Calculated properties

LaSn3As4 (space group R-3m, no. 166) was studied in r2SCAN meta-GGA, where its mass per unit volume equals 6.48 g/cm³, its E_hull (compound itself excluded from the hull) equals 113 meV atom⁻¹, its cohesive energy equals 3.53 eV/atom and its density of states at the Fermi energy equals 0.61 per eV per atom. KCaTa2O6 (space group Pmn21, no. 31) was studied in r²SCAN, for the best-conducting or the mean polarisation, where its energy ħω_pl of the lowest plasma resonance (highest-conductivity or mean polarisation) equals 1.84 eV. Cs4ZnSnBi2Te2 (space group Pccm, no. 49) was studied in HSE06 hybrid DFT, where its formation enthalpy equals -0.7 eV/atom. Within r2SCAN meta-GGA, Be2B2O5 (space group Pna21, no. 33) (temperature: 300) is found to have a κL along c at 300 K (r2SCAN-BTE) of 99.33 W m⁻¹ K⁻¹.